Be4 Co1 Mn1 (No. 186); HSE06; calculated electronic band gap 0.00 eV
Ag1 Se2 Y1 (No. 164); DD-r²SCANH with spin-orbit coupling; calculated electronic band gap 1.86 eV
Cu2 Li8 O5 (No. 87); HSE06; calculated electronic band gap 3.22 eV
CsFeVSe4 (I-4); r2SCAN; calculated electronic band gap 0.25 eV
Cs3MnBr5 (I4/mcm); HSE06; calculated electronic band gap 5.13 eV
CsCl-type LiAg (No. 221); r2SCAN; calculated electronic band gap 0.00 eV
2H-BaNiO3 (P63/mmc); PBE; calculated electronic band gap 1.12 eV
Cs2NaAuF6 (P4/mmm); HSE06; calculated electronic band gap 1.94 eV